DD-r²SCAN run on diamond cubic Si (space group Fd-3m), W on Si's site, in its lowest form at each charge finished: relaxation volume in charge state 0 = 6.4 Å^3, biaxial strain coefficient of the formation energy, (001) plane, tensile strain positive, charge state q = 0 = -50 meV/%, dE_f/dε (uniaxial stress ∥ [110], tensile ε > 0, q = 0) = -23 meV/%
r²SCAN run on orthorhombic TiSi₂ (space group Fddd), interstitial F atom, competing low-energy geometry with off-lattice host Si, F coordination: 2 Si + 1 Ti, d(F–nearest ideal Si site) = 1.14 Å (remark: rough, from a coarse k-mesh) finished: Ω_rel = 12.0 Å^3
PBE0-D3(BJ)//ωB97X-D3(BJ) run on gas-phase dissociative electron attachment e⁻ + Mo(cod)(CO)3 → Mo(cod)(CO)2⁻ + CO, cod: 1,5-cyclooctadiene (remark: not checked against measurements) finished: Eth (thermochemical, 0 K) = 0.93 eV
LAK on r²SCAN geometries run on amorphous indium gallium zinc oxide with an atomic ratio of In:Ga:Zn = 10:1:1, O atom (bonded to 2 In and 1 Ga at 1.83 to 2.10 Å), pristine, quenched model 1 (remark: such values missed their lab check; a learned potential made the glass) finished: ¹⁷O quadrupole coupling C_Q (eQV_zz/h) = 4.49 MHz
HSE run on Zn and Si co-doped wurtzite Al₀.₇₅Sc₀.₂₅N (4.17% and 4.17% of cation sites, respectively), zero external stress, random alloy modelled by one Al₃₂Sc₁₂Si₂Zn₂N₄₈ SQS (remark: not checked against measurements) finished: a lattice parameter = 3.220 Å, cell parameter c = 5.003 Å
harmonic transition-state theory on rev-vdW-DF2 run on reaction Ir(CH2CHCHCH2)(Cp)* + O* → Ir(CH2CHCHCH2)* + cyclo[CH(O)CHCHCHCH]* on Ir(111) (remark: this method missed its lab check on barriers; the path may rise further; only an estimate, as no saddle converged) finished: common logarithm of the rate constant of the forward reaction in s⁻¹ per site, at 200 °C and unit coverages = 3.1, common logarithm of the rate constant of the forward reaction in s⁻¹ per site, at 300 °C and unit coverages = 4.7, common logarithm of the rate constant of the forward reaction in s⁻¹ per site, at 400 °C and unit coverages = 5.9, log10 kb (s⁻¹ per site, unit coverages) at 300 °C = -16.9
r²SCAN+rVV10 run on Zr on Mo's site in free-standing monolayer 2H-MoTe2 (remark: a lower bound, as the guest's own compounds aren't counted; not checked against measurements) finished: E_f(q = 0), Mo-rich, μ_Zr = μ(hcp Zr) = -1.09 eV, E_f(q = 0), Te-rich, μ_Zr = μ(hcp Zr) = -1.75 eV
r²SCAN+rVV10 run on methylated amorphous SiO₂ as a model for SiOCH, with 2.8 Si–CH₃ nm⁻² and 1.4 OH nm⁻², full inhibitor layer of butylamine (bound by BuNH2 + OH* → C4H10N* + H2O), inhibitor coverage 0.7 nm⁻² (molecules), 1.45 nm² cell (remark: another form might fill its gaps; one patch of a glass that a learned potential made; the slab may have a lower form; this layer may not form) finished: top of the occupied states of the slab on the absolute (vacuum) energy scale = -5.89 eV, lowest unoccupied eigenvalue of the slab, aligned to the vacuum level = -1.20 eV
r²SCAN+rVV10 run on hydrogenated amorphous silicon nitride (SiN:H) with 20% H (modelled as Si44N62H26), one NH3 molecule, at one cell's bottleneck, in a ring of 7 Si and 7 N atoms, centred 1.45 Å from the nearest atom of the undisturbed glass, closest contact H to H 1.67 Å (remark: the glass is a bond-switching model; bonds of the glass change; for the intact gas, which may also react with the glass; a lower path may be missing) finished: jump length across the barrier = 4.4 Å, largest net host-atom displacement for the hop across the barrier = 2.9 Å, diffusion barrier of that individual hop from its less stable site, with coarser settings = 1.55 eV, energy barrier for that single jump from its lower-energy side at coarser settings = 2.85 eV
HSE run on AlSb (space group F-43m), In on Al's site, neutral (remark: its small supercell probably lowers the symmetry) finished: shortest In–Sb distance around In (×4) = 2.78 Å, harmonic indium–antimony stretch constant for the 4 closest antimony atoms = 5.4 eV/Å²
RPBE run on fully strained (unrelaxed in-plane) epitaxial Rh layer on Ir(111) (remark: the same calculation in r2SCAN+rVV10 missed its lab check on wetting) finished: formation energy per atom of monolayer 1 relative to the unstrained bulk metal (negative = wetting) = -0.11 eV, energy change per atom on transferring metal from its unstrained bulk to monolayer 2 = 0.00 eV, energy change per atom on transferring metal from its unstrained bulk to monolayer 3 = 0.00 eV, Δγ for the first monolayer, bulk-metal reference = -0.27 J/m^2, energy released per atom on forming the first monolayer from free gas-phase atoms (positive if exothermic) = 5.10 eV, energy of the substrate-capped first monolayer relative to the uncapped overlayer, per film atom = 0.07 eV
r²SCAN+rVV10//rev-vdW-DF2 run on cyclo[C(CH2CH3)CH2CH2CH2CH2CH] adsorbed on Ru(10-15) (remark: the same calculation in rev-vdW-DF2 missed its lab check) finished: binding energy to the surface (negative if bound) = -2.56 eV, formation energy ΔEf with respect to gaseous CH₄ and H₂ = 4.63 eV